Simulation summary

InGaZnO<sub>4</sub> (amorphous), O atom (neighbours Ga at 1.83 Å (which has 4 O), In at 2.07 Å (6 O), In at 2.13 Å (6 O)), lower-energy rearrangement of defect-free quenched sample 8, with a broadening of 1 eV, photon energies calibrated to the peak measured for ZnO / r2SCAN with half a core hole (remark: not checked against measurements; a learned potential made the glass) / peak cross-section of the O K-edge absorption (1st of 3 peaks): 0.79 Mb / peak cross-section of the O K-edge absorption (2nd of 3 peaks): 1.00 Mb / peak cross-section of the O K-edge absorption (3rd of 3 peaks): 0.59 Mb
amorphous In<sub>2</sub>O<sub>3</sub> with one added Al atom, +3 charge state, average over supercells / HSE06 on r2SCAN geometries (remark: not checked against measurements; a learned potential made the glass) / barrier to migrate 10 Å from its lowest site: 3.19 eV
HfO<sub>2</sub>(-111) (monoclinic, chlorinated surface, 9.2 Cl/nm²), reaction Hf(N2H4)* + N2H4(g) → Hf(N2H4)2* at a top Hf atom (originally bonded to 4 O and 3 Cl), in-plane supercell area: 1.31 nm2 / RPBE//r2SCAN+rVV10 (remark: not checked against measurements; includes the strain of a crowded layer; may include a rearrangement of the surface) / reaction energy of the ligand's uptake: -0.09 eV
gas-phase dissociation Nb(NtBu)H⁻ → NbH + NtBu⁻ / ωB97M-V//ωB97X-D3(BJ) (remark: not checked against measurements; unsure, as CCSD(T) disagrees; a ground state's spin is unsure) / dissociation energy at 0 K: 5.80 eV
amorphous Al2O3 with 7.2 OH per nm², reaction C5H7O2* + H* → Hacac at a full inhibitor layer of acetylacetone (enol) (bound by Hacac + OH* → C5H7O2* + H2O; 3.6 per nm²), 1.11 nm² cell / r2SCAN+rVV10 (remark: this method missed its lab check on layers' densities and losses; one patch of a glass that a learned potential made; the slab has a lower form) / activation barrier: 1.15 eV / reaction energy (to the adsorbed products): 0.52 eV / reaction energy (to the separated products): 1.17 eV / desorption energy of the gaseous product: 0.65 eV
clean (0001) surface of ruthenium in comparison with amorphous HfO<sub>2</sub> bearing 6.7 OH per square nanometer, initial uptake of tetrakis(dimethylamido)hafnium after the inhibitor benzaldehyde (100 Pa; a layer with a one-molecule gap in each cell wherever it stays), precursor pressure at the surface 10 Pa / transition-state theory on optB88-vdW//r2SCAN+rVV10 (no better than guessing on published processes) (remark: r2SCAN+rVV10 missed its lab check on sticking probabilities; first steps on ideal surfaces, not a film's selectivity; one patch of a glass that a learned potential made; this approach missed its lab check on selectivity; uptake on Ru(0001) is rough) / log10 of the uptake rate on Ru(0001) over that on HfO2 (150 °C): -0.9
an adlayer of iPr-amd on Ni/Si-terminated NiSi(010) (axes b < a < c), 1.73 nm² cell, iPr-amd: N,N'-diisopropylacetamidinate / rev-vdW-DF2 (remark: a forced packing, past saturation) / work function (2.3 per nm²): 2.76 eV / mean Bader charge per adsorbate (2.3 per nm²): -0.96 e
the reaction C2H4* → 2 CH2* on Si-terminated C54-TiSi2(111) / harmonic transition-state theory on RPBE//rev-vdW-DF2 / log10 of the forward rate constant in s⁻¹ (200 °C): 1.5 / log10 of the forward rate constant in s⁻¹ (300 °C): 3.6 / log10 of the forward rate constant in s⁻¹ (400 °C): 5.1 / log10 of the backward rate constant in s⁻¹ (300 °C, per site at unit coverages): 6.3 / log10 of the reaction probability per collision from the gas (300 °C): -12.7
the gas-phase dissociation SbCl2(SH)⁻ → SbCl(SH) + Cl⁻ / ωB97M-V//ωB97X-D3(BJ) (remark: not checked against measurements) / dissociation energy at 0 K: 1.65 eV
surface reaction Ru(acac)2(ads) → Ru(CH<sub>3</sub>C(O)CHC(CH<sub>2</sub>)O)(acac)(ads) + H(ads) on Ru(10-11), acac: acetylacetonate / r2SCAN+rVV10//rev-vdW-DF2 (remark: the same calculation in rev-vdW-DF2 missed its lab check; the top lies below the separated reactants or products) / activation barrier from the adsorbed reactant: -0.06 eV
Ti_3 on the (101) surface of α-cristobalite SiO<sub>2</sub> bearing 4.9 F atoms per nm², most stable structure located, not reacted with the substrate / r2SCAN+rVV10 (remark: this method missed its lab check; rests on an intact structure that is metastable against reacting with the surface; the flat form isn't level) / binding energy per atom against isolated adatoms (positive if bound): 1.92 eV / energy to detach one atom as an isolated adatom: 2.53 eV / energy per atom relative to the bulk metal: 2.70 eV / binding energy per atom against free atoms (positive if bound): 2.18 eV
amorphous In-Ga-Zn oxide (In:Ga:Zn = 3:1:1), O atom (neighbours Ga at 1.89 Å (which has 5 O), In at 2.03 Å (4 O), In at 2.17 Å (5 O); 2.61 Å from the defect) at an O vacancy (charge +2; the missing O was bonded to 4 In; nearest metals In at 2.4 Å, Ga at 2.4 Å, In at 2.6 Å, In at 2.7 Å and In at 2.7 Å), 1 eV broadening, energy scale calibrated to ZnO's measured peak / LAK with a full core hole on r2SCAN geometries (remark: not checked against measurements; a learned potential made the glass; the structure isn't a minimum in HSE06) / peak cross-section of the O K-edge absorption (1st of 3 peaks): 0.90 Mb / peak cross-section of the O K-edge absorption (2nd of 3 peaks): 0.72 Mb / peak cross-section of the O K-edge absorption (3rd of 3 peaks): 0.42 Mb